Simulation summary

When Pd6NiAl2 (Fmmm) is calculated with PET-OMat-S (machine-learned potential), the compression modulus is 159 GPa.

We ran SevenNet-0 (machine-learned potential) on a neutral oxygen interstitial (Oᵢ) in NO₂Ti₆ (P3̄1m, No. 162) (27-atom simulation cell, with respect to the elemental phases) and found that its E_f is -4.7 eV.

When silver substituting for lithium (AgLi) in LiPd₂ (Fd3̄m, No. 227) (substituted fraction x = 1/8) is calculated with r²SCAN, the density of states within about 0.4 eV of the Fermi energy is 0.436 states/eV per atom.

We ran HSE06 on the InSnSr₂ (100) surface (P2₁/m, No. 11) (6.2 Å thick layer) (remark: doubtful: it includes the strain energy of another functional's geometry) and found that its surface energy per unit area is 0.7 J m-2.